Simulation summary

H-covered Ge(001)-2×1, with its top layer of Si, reaction H* + H* → H2(g) (recombinative desorption) at the two atoms of one dimer (Si-H and Si-H), 2.56 nm² cell; HSE06-D3(BJ)//r2SCAN+rVV10 (remark: r2SCAN+rVV10 missed its lab check on barriers); forward reaction barrier, E_a,fwd: 2.60 eV; reverse reaction barrier relative to the adsorbed product state: 0.55 eV
isolated neutral F–Ti diatomic system, head-on approach along the lowest potential curve found, at the stated c.m. energy; scalar-relativistic r2SCAN (remark: not checked against measurements); minimum internuclear distance at a collision energy of 300 eV: 0.570 angstrom; minimum internuclear distance at a collision energy of 1000 eV: 0.3798 angstrom; minimum internuclear distance at a collision energy of 3000 eV: 0.2338 angstrom
monoclinic HfO2, F_O-H_i complex, O sublattice position coordinated by 3 Hf atoms, mean separation 2.08 Å, total spin magnetization 1 μB (charge state +1), 0 μB (charge state 0), metastable state of the +1 defect; DD-r2SCAN (remark: one charge is never the lowest (negative U)); ΔQ (+1/0): 3.79 amu^½ Å; maximum atomic displacement between charge states +1 and 0: 0.86 angstrom
gas-phase reaction MoFCl4 → MoFCl3 + Cl; CCSD(T)//PBE0-D3(BJ); BDE at 298 K: 196.2 kJ/mol